When orthorhombic Ag4Cd2GaIn [#65] is calculated with LDA, the computed E_g is 0.00 eV.

When rhombohedral CuGaMgSr [#160] is calculated with r2SCAN (remark: doubtful), the average Fermi velocity is 5.418 10⁵ m/s.

We ran vdW-DF on zinc blende MgTe (under uniaxial strain of +1.2% in the [110] direction) and found that its strain energy per atom is 0.624 meV atom⁻¹ and its σ (uniaxial, tension positive) is 0.432 GPa.

When tetragonal Al2InP3 [#119] (under uniaxial strain of +2% in the [001] direction) is calculated with r2SCAN, the strain energy per atom is 2.233 meV atom⁻¹ and the σ (uniaxial, tension positive) is 1.675 GPa.

When tetragonal RhRu [#123] is calculated with r2SCAN, the polycrystalline transverse sound velocity is 3.945 km s⁻¹ and the θ_D from elastic constants is 545.0 K.

We ran r2SCAN on hexagonal Ir3LaZn2 [#191] and found that its density of electronic states g(E) within roughly 0.2 eV on either side of the Fermi level is 0.719 states/eV per atom, its Drude ħω_p (rms average over x, y and z) is 4.453 eV, its ħω_p,ab is 3.537 eV, its unscreened plasma frequency along c is 5.870 eV, its product of resistivity and electron mean free path, averaged over directions is 12.51 10⁻¹⁶ Ω m² and its (ρλ)_ab is 17.47 10⁻¹⁶ Ω m².

When orthorhombic AgCd2GaS2Se2 [#42] is calculated with r²SCAN+D3(BJ)-ATM, the m_e* is 0.13 m0.

We ran HSE06 on monoclinic CoSi2Zr2 [#12] (under uniaxial strain of -3% in the [100] direction) and found that its min. optical phonon freq. at Γ (imag. as negative) is 133.2 cm⁻¹.